First-principles data

Ni2Al3 in P-3m1, iridium diffusion via vacancies, on Al's site, paired with a vacancy of Al, rich limits set by the pure elements or spontaneous vacancies, ignoring other compounds
functional: r²SCAN
remark: this method missed its lab check; diffusion in real samples may be far faster
Ea for diffusion, equilibrium cv, Ni-rich: 3.33 eV
Ea for diffusion, equilibrium cv, Al-rich: 4.40 eV

CoSi2 in Fm-3m, free-standing 1.94 nm diameter [110] nanowire, 89 atoms per repeat, as Co30Si59, in a competing spin state with moments of up to 0.44 μB that sum to 1.01 μB
functional: r²SCAN
remark: its moments are unsure
energy difference E − ENM per 89-atom cell: 0.018 eV

Co at the Ir(111)/α-Al2O3(0001) coincidence interface with Al-terminated α-Al2O3, substituting on the most compressed Ir site, one solute atom per 0.77 nm², matched at 3:1 surface cells, rotated by 30°, Al2O3 strained by -1.1% and -1.1%
functional: r²SCAN
remark: not checked against measurements; an idealized interface, with no sites tried inside the Al2O3; the cell's two interfaces act on each other across the thin layer
solute segregation energy, referenced to a substitutional site in bulk Ir (negative values favour segregation): -0.42 eV

second intermediate in the aqueous oxidation of the Ge-Ge bond of Ge(OH)F2-GeH3 (a cluster model of germanium) by peracetic acid, 3 further explicit waters, etchant at 1 mol/L, multistep oxidation; at this point: with the bond broken and nothing in its place
functional: ωB97M-V/SMD//B3LYP-D4
IAO charge on the central Ge atom: 0.95 e
q_IAO(leaving Ge): 0.83 e

bare Si0.5Ge0.5(001)-2×1, band of the rock of SiH2 bonded to C and Si (mixed with the motion of the slab's own bonds; Si-Si stretch of SiH2 bonded to C and Si; one mode per cell) at the reacting site after the step SiH3CH3(g) → SiH2CH3* + H* (at the two atoms of one dimer (bare Si and bare Si)), 2.5 nm² cell
functional: rev-vdW-DF2
remark: not checked against measurements; the product may have lower forms
infrared band strength per cell for out-of-plane polarisation: 0.2 km/mol

W/o-HfO2/W stack in short circuit ((001)-oriented Pca2_1 film, (110)-oriented metal), 8 cation planes thick, bcc W strained to fit the film, abrupt single-domain model, polarization counted from cubic fluorite, with 1/2 N added for each outermost cation at its top interface
functional: LDA on r²SCAN+rVV10 geometries
remark: not checked against measurements
difference in average electron barrier height of the two interfaces (polarization up minus down): -0.24 eV
energy difference between polarization states (up minus down): 0.04 J/m^2

one-electron reduction of aqueous [Ni(NH3)3(H2O)3]³⁺ to [Ni(NH3)3(H2O)3]²⁺
functional: ωB97M-V/C-PCM//B3LYP-D4 with no outer waters and a literature proton hydration energy
remark: the same calculation in ωB97M-V/SMD missed its lab check
standard reduction potential vs. SHE: 2.98 V

amorphous phase of In-Ga-Zn-O with 5:1:3 cation stoichiometry, O atom (bonded to 1 In and 3 Zn; 3.36 Å from the defect) at interstitial H (charge -1; as H on metal; nearest metals Zn at 1.7 Å, Zn at 1.9 Å, In at 2.3 Å, Ga at 2.4 Å and Zn at 3.1 Å)
functional: HSE06 on r²SCAN geometries
remark: such values missed their lab check; a learned potential made the glass; usually not the lowest form at this charge
¹⁷O quadrupolar coupling constant C_Q: 3.90 MHz

gas-phase reaction RuO4 + SiCl(OSiH3)3 → RuO3(OSi(OSiH3)3)Cl, second reactant: a molecular model of a chloride; surface modeled: silica
functional: transition-state theory with Eckart tunneling on PBE0-D3(BJ)//ωB97X-D3(BJ)
remark: not checked against measurements
log10 of the high-pressure-limit rate constant (cm³ molecule⁻¹ s⁻¹) at 100 °C: -34.0
log10 of the high-pressure-limit rate constant (cm³ molecule⁻¹ s⁻¹) at 200 °C: -30.1
log10 of the high-pressure-limit rate constant (cm³ molecule⁻¹ s⁻¹) at 300 °C: -27.5
log10 of the high-pressure-limit rate constant (cm³ molecule⁻¹ s⁻¹) at 400 °C: -25.6

polar orthorhombic (Pca21) HfO2 with Sc on 12.5% of the cation sites and W on 6.25% of the cation sites, stress-free, one quasi-random Hf26Sc4W2O64 cell
functional: r²SCAN
remark: not checked against measurements
a-axis length: 5.252 Å
lattice parameter b: 5.016 Å
cell length c: 5.051 Å

m-hafnia, C_{O}–Nb_{Hf} center, charge -2, spin 1/2, on the O site with 4 Hf at a mean 2.20 Å, about C1 symmetry, nucleus: O with 3 Hf at 2.12 to 2.22 Å and 1 Nb at 2.22 Å, 2.22 Å from the atom with the most spin
functional: HSE06
¹⁷O hyperfine coupling (Axx + Ayy + Azz)/3: -3.06 MHz
anisotropic ¹⁷O hyperfine coupling constant b (A∥ = a + 2b): -3.87 MHz
quadrupolar coupling constant χ of oxygen-17: -0.87 MHz
electric field gradient asymmetry parameter: 0.77
spin density integrated over the atom's Voronoi cell: 0.035 electrons
atomic p spin population ρp (PAW sphere): 0.008 electrons

zircon-type ZrSiO4, F_{O}–V_{O} center, in its lowest form at each charge
functional: r²SCAN
remark: not checked against measurements
lowest principal value of the defect elastic dipole, q = +3, Fermi energy at the valence-band maximum (expansion positive): 1.8 eV
P2 (principal elastic dipole components ordered P1 ≤ P2 ≤ P3, positive = expansive), q = +3, EF = E_VBM: 4.5 eV
maximum eigenvalue of the elastic dipole tensor Pij for q = +3 and EF = E_VBM (positive = expansive): 14.8 eV

lithium tantalate in R3c, (01-12) cleavage through a layer of interstitial H, LiNbO3-type structure, 7.12 H per nm² or 2 per primitive cell of the plane, neutral cell, cut between atomic planes 1.03 Å apart, with Li outermost on one side and O on the other
functional: PBEsol on rescaled r²SCAN geometries
remark: not checked against measurements; may depend on the slab's thickness
W_sep(with H) − W_sep(pure) per H atom for rigid cleavage: -0.84 eV

titanium disilicide in Cmcm, Fe_{i} migration, axes a < c < b
functional: r²SCAN
remark: not checked against measurements; a structure wasn't relaxed in its final electronic state
migration energy along [100]: 4.04 eV
upper bound on the migration barrier within the (010) plane: 4.09 eV
upper bound on the migration barrier for three-dimensional diffusion: 4.12 eV
dissolution energy of Fe at the rate-limiting saddle point (reference: bulk iron): 4.43 eV

A-lanthana, Hf_{La}, net spin 1 μB at charge 0 and 0 μB at charge -1, in a metastable form at charge 0
functional: r²SCAN
remark: one charge is never the lowest (negative U); such energies were too low in their lab check
vertical absorption energy for exciting an electron from the defect at charge -1 to the conduction band: 0.82 eV

Ir(100) slab, initially bare, with I surface coverage of 13.6 atoms per square nanometre, removal of one surface atom as IrI4(g), 1.18 nm² cell
functional: rev-vdW-DF2//r²SCAN+rVV10
remark: not checked against measurements; a rebuilt layer, which a real surface needn't reach; an upper bound
removal energy at the easiest site found, with any ligands taken from the surface: 2.13 eV